Formula  Space group  Method  Refractive index n  Birefringence
CsZnTaTe₄  I4̄, No. 82  r²SCAN, of the electrons alone, at long wavelengths  2.411  0.261
RbH  P63/mmc  r²SCAN, of the electrons alone, at long wavelengths  1.520  0.022
TlLuF₆  R3̄, No. 148  r²SCAN, of the electrons alone, at long wavelengths  1.522  0.024
PrTa3O9  Cmmm  r²SCAN, of the electrons alone, at long wavelengths  2.181  0.031